DFT results

Calculations on the etch reaction SnF4(s) + 3 Hdmae(g) → SnF(dmae)3(g) + 3 HF(g) (dmae = 2-dimethylaminoethoxide) of bulk SnF4 (I4/mmm) with rev-vdW-DF2//r²SCAN+rVV10 (remark: only r2SCAN+rVV10 has a lab check's verdict) yield an overall reaction energy, normalized per atom removed of 0.81 eV. Calculations on the reaction Zn* + 2 F* + 2 H2O(g) → Zn vacancy + Zn(OH)2(g) + 2 HF(g) at a top Zn atom (originally bonded to 5 F) on (110)-oriented ZnF2 surface (1.65 nm² cell) with ωB97M-V//r²SCAN+rVV10 (remark: r2SCAN+rVV10 missed its lab check on which materials etch) yield an overall reaction energy, normalized per atom removed of 4.49 eV. With ωB97M-V//r²SCAN+rVV10, we obtain for the reaction Hf* + 4 F* + 2 CO(g) → Hf vacancy + HfF4(CO)2(g) at a top Hf atom (originally bonded to 6 F) on HfOF2 in amorphous form (1.39 nm² cell) (remark: not checked against measurements; one site of one small amorphous model) an overall reaction energy, normalized per atom removed of 2.50 eV. Calculations on the etch reaction CuCl2(s) + PEt3(g) → CuCl2(PEt3)(g) of crystalline CuCl2 (C2/m) with rev-vdW-DF2//r²SCAN+rVV10 (remark: only r2SCAN+rVV10 has a lab check's verdict) yield an overall reaction energy, normalized per atom removed of -0.26 eV. With ωB97M-V//r²SCAN+rVV10, we obtain for the etch reaction ScF3(s) + DME(g) → ScF3(DME)(g) (DME = 1,2-dimethoxyethane) of crystalline ScF3 (Pm-3m) (remark: only r2SCAN+rVV10 has a lab check's verdict) an overall reaction energy, normalized per atom removed of 1.81 eV. Calculations on the reaction Zr* + 4 F* + SiH4(g) → Zr vacancy + ZrHF3(g) + SiH3F(g) at a top Zr atom (originally bonded to 6 F) on β-ZrF4(-111) (1.80 nm² cell) with HSE06-D3(BJ)//r²SCAN+rVV10 (remark: r2SCAN+rVV10 missed its lab check on which materials etch) yield an overall reaction energy, normalized per atom removed of 3.48 eV. With ωB97M-V//r²SCAN+rVV10, we obtain for the etch reaction BaF2(s) + 2 CH3OH(g) → Ba(OCH3)2(g) + 2 HF(g) of crystalline BaF2 (Fm-3m) (remark: only r2SCAN+rVV10 has a lab check's verdict) an overall reaction energy, normalized per atom removed of 5.65 eV. With RPBE//r²SCAN+rVV10, we obtain for the etch reaction GaF3(s) + NMe3(g) → GaF3(NMe3)(g) of bulk GaF3 (R-3c) (remark: only r2SCAN+rVV10 has a lab check's verdict) an overall reaction energy, normalized per atom removed of -0.21 eV.